First-principles data

Within r2SCAN meta-GGA, hexagonal TaWGe in #189 is found to have a ΔHf of -0.16 eV per atom.
Within DFT-LDA, trigonal WTi₂SiC₄ in #156 (remark: doubtful: it includes the strain energy of another functional's geometry) is found to have a ΔHf of 0.05 eV per atom.
Within DFT (PBEsol), triclinic Co₈Al₃Si₅ in #1 is found to have a ΔHf of -0.65 eV per atom.
orthorhombic TaNi₂Te₂ in #62 was studied in r2SCAN+rVV10, where its ΔHf equals -0.39 eV per atom.
tetragonal Zr₃TiNb₂Sb₂ in #107 was studied in WC (remark: doubtful: it includes the strain energy of another functional's geometry), where its ΔHf equals -0.40 eV per atom.
Within RPA@r2SCAN, gamma-H₄NBr is found to have a ΔHf of -0.53 eV per atom. Experimentally, H4NBr (solid, Pm-3m) has a formation enthalpy of -270.8 kJ/mol (298 K).
orthorhombic Zr₂PdPt₃Si₄ in #21 was studied in GAM (remark: doubtful: it includes the strain energy of another functional's geometry), where its ΔHf equals -0.86 eV per atom.
monoclinic Ta₂MoS₅Se in #8 was studied in DFT-LDA (remark: doubtful: it includes the strain energy of another functional's geometry), where its ΔHf equals -1.11 eV per atom.
Within r2SCAN+SOC, tetragonal YZn₂Ga₂ in #129 (remark: doubtful: it includes the strain energy of another functional's geometry) is found to have a ΔHf of -0.51 eV per atom.
Within r2SCAN meta-GGA, orthorhombic MgHN in #40 is found to have a ΔHf of -0.72 eV per atom.
orthorhombic SrRu₂Ge₂ in #70 was studied in DFT (PBEsol), where its ΔHf equals -0.48 eV per atom.
Ru2CoNiAl4 in I4/mmm was studied in SevenNet-l3i5 (machine-learned potential), where its ΔHf equals -0.67 eV per atom.
Within HSE06 hybrid DFT, orthorhombic Ti₂GaGe₃ in #38 (remark: doubtful: it includes the strain energy of another functional's geometry) is found to have a ΔHf of -0.48 eV per atom.
monoclinic Hf₂Zr₃C₅ in #12 was studied in SG4 (remark: doubtful: it includes the strain energy of another functional's geometry), where its ΔHf equals -0.95 eV per atom.
Ga2AlAsTe2S in Cm was studied in rSCAN (remark: doubtful: it includes the strain energy of another functional's geometry), where its ΔHf equals -0.59 eV per atom.
Within HSE06 hybrid DFT, orthorhombic lead zirconium oxide is found to have a ΔHf of -2.54 eV per atom.
rhombohedral CdInPS in #160 was studied in HSE06 hybrid DFT, where its ΔHf equals -0.52 eV per atom.
Within HSE06 hybrid DFT, monoclinic Mg₂ZnV₂O₈ in #12 is found to have a ΔHf of -2.45 eV per atom.
RbO4Br in Pnma was studied in r2SCAN meta-GGA, where its ΔHf equals -0.46 eV per atom.
Within HSE06 hybrid DFT, HfZr5In4 in P4/mmm (remark: doubtful: it includes the strain energy of another functional's geometry) is found to have a ΔHf of -0.34 eV per atom.
Within DFT (PBEsol), SrCaNF in R3m is found to have a ΔHf of -2.00 eV per atom.
Within AM05, Hf4SiC2 in Cmcm (remark: doubtful: it includes the strain energy of another functional's geometry) is found to have a ΔHf of -0.87 eV per atom.
tetragonal Ta₃Pt₄ in #139 was studied in DFT (PBEsol), where its ΔHf equals -0.67 eV per atom.
Ca2Mg3Ag in P63/mmc was studied in r2SCAN+D4 (remark: doubtful: it includes the strain energy of another functional's geometry), where its ΔHf equals -0.15 eV per atom.
orthorhombic GaAl₃SbPAs₂ in #38 was studied in SCAN (remark: doubtful: the cell isn't fully relaxed), where its ΔHf equals -0.46 eV per atom.
Within TPSS, Pb2CdS3 in Immm (remark: doubtful: it includes the strain energy of another functional's geometry) is found to have a ΔHf of -0.55 eV per atom.
Within r2SCAN+D3(BJ), a two-dimensional (2D) nanosheet of monoclinic Hf₄SSe₆Te in #8 (1 layer) is found to have a ΔHf of -1.44 eV per atom.
Within DFT (PBEsol), orthorhombic Zr₄Zn₆Al₃Sn₃ in #69 is found to have a ΔHf of -0.41 eV per atom.
Within r2SCAN meta-GGA, monoclinic Zr₃Si₂Ge in #15 is found to have a ΔHf of -0.94 eV per atom.
Within DFT (PBEsol), Ce2CoIr3B4C2 in C222 is found to have a ΔHf of -0.57 eV per atom.
Within DFT-LDA, monoclinic BaZnIn in #12 (remark: doubtful: it includes the strain energy of another functional's geometry) is found to have a ΔHf of -0.35 eV per atom.
Within DFT (PBEsol), monoclinic Hf₂TiWNi₂Si₆ in #8 is found to have a ΔHf of -0.52 eV per atom.